DFT results

OFR2 gives Pt replacing Ni (Pt_Ni) (site 1 of 3) in Ca2Ni3P4 (space group P-4m2) (1 in 12) (remark: doubtful: it includes the strain energy of another functional's geometry) a substitutional energy of 0.21 eV.
HSE06 hybrid DFT gives Ni replacing Fe (Ni_Fe) in Sc2FePt (space group Fm-3m) (1 in 8) (remark: doubtful: it includes the strain energy of another functional's geometry) a substitutional energy of -3.32 eV.
PET-MAD-S 1.6 (machine-learned potential) gives Li replacing Sn (Li_Sn) (next to 3 S and 3 Te) in Pb4Sn3S2Te5 (space group P1) (1 in 6) a substitutional energy of -1.55 eV.
MACE-MPA-0 (machine-learned potential) predicts that S replacing Te (S_Te) in Cu2HgSiSe2Te2 (space group C2) (1 in 8) has a substitutional energy of -0.34 eV.
DFT (PBEsol) gives Fe replacing Co (Fe_Co) in Hf2CoGe2 (space group Cmmm) (1 in 6) (remark: doubtful: it relaxed to a cell whose proportions differ from the given one's by over 8%) a substitutional energy of 0.18 eV.
WC gives Rh replacing Ga (Rh_Ga) (site 2 of 2) in hexagonal Ga2S3 (space group P6_1) (1 in 12) (remark: doubtful: it includes the strain energy of another functional's geometry) a substitutional energy of 1.50 eV.
PET-MAD-S 1.6 (machine-learned potential) predicts that Re substituting for W in Ta3W2 (space group I4/mmm) (1 in 10) has a substitutional energy of -0.75 eV.
DFT (PBEsol) gives Ca replacing K (Ca_K) in KNbO3 (space group Amm2) (1 in 6) a substitutional energy of -1.97 eV.
MS0 gives Lu replacing Sc (Lu_Sc) in Sc2TiB6 (space group P-31m) (1 in 12) (remark: doubtful: it includes the strain energy of another functional's geometry) a substitutional energy of 0.63 eV.
PET-OMat-S (machine-learned potential) gives Bi substituting for Si in Cu2MnSiSe4 (space group Pmn21) (1 in 4) a substitutional energy of 0.96 eV.
DFT (PBEsol) gives N replacing C (N_C) (next to 2 Ta and 4 Ti) in Ti5Ta3C4 (space group Cm) (1 in 8) a substitutional energy of -1.68 eV.
DFT (PBEsol) gives Fe replacing Cd (Fe_Cd) in chalcopyrite CdSiAs2 (1 in 8) a substitutional energy of 1.38 eV.
MACE-MPA-0 (machine-learned potential) gives Ti replacing Al (Ti_Al) (site 2 of 2) in D022 VAl3 (1 in 27) a substitutional energy of 0.30 eV.
PET-OMat-S (machine-learned potential) gives Zn replacing Co (Zn_Co) in Heusler MnCo2Sn (1 in 16) a substitutional energy of 0.86 eV.
r2SCAN meta-GGA predicts that V substituting for Ta (site 1 of 2) in HfTa3C4 (space group I4/mmm) (1 in 12) has a substitutional energy of 0.70 eV.
r²SCAN+rVV10 predicts that Zn replacing In (Zn_In) in In2MnZr2S6 (space group C2/m) (1 in 6) (remark: not the ground state; doubtful: it includes the strain energy of another functional's geometry) has a substitutional energy of 1.10 eV.
PET-MAD-S 1.6 (machine-learned potential) predicts that Si replacing Al (Si_Al) (next to 6 Al, 3 Mo and 3 Nb) in NbMo3Al2C2 (space group P3m1) (1 in 8) has a substitutional energy of 0.15 eV.
DFT (PBEsol) gives Rh substituting for Ge in stannite Cu2CdGeSe4 (space group I-42m) (1 in 4) a substitutional energy of 1.21 eV.
OFR2 predicts that Hg substituting for Ga in CdGaNO (space group Pca21) (1 in 8) (remark: doubtful: it includes the strain energy of another functional's geometry) has a substitutional energy of 5.01 eV.
PET-OMAD-S (machine-learned potential) predicts that I replacing Se (I_Se) (site 1 of 3) in Cd7ZnS5Se3 (space group P3m1) (1 in 9) has a substitutional energy of 0.56 eV.
PET-OMAD-S (machine-learned potential) predicts that Au substituting for Pd in Sr2Pd (space group I4/mmm) (1 in 9) has a substitutional energy of -0.31 eV.
mBEEF predicts that W replacing La (W_La) in rhombohedral LaAlO3 (space group R-3c) (1 in 8) (remark: doubtful: it includes the strain energy of another functional's geometry) has a substitutional energy of 9.81 eV.
SevenNet-0 (machine-learned potential) gives Au replacing Fe (Au_Fe) in FePt2Zn (space group P4/mmm) (1 in 8) a substitutional energy of -0.34 eV.
HSE06+D3(BJ) predicts that Ga replacing Pt (Ga_Pt) (next to 5 S and 1 Se) in Pt4S3Se3Te2 (space group P1) (1 in 8) (remark: doubtful: it includes the strain energy of another functional's geometry) has a substitutional energy of -0.77 eV.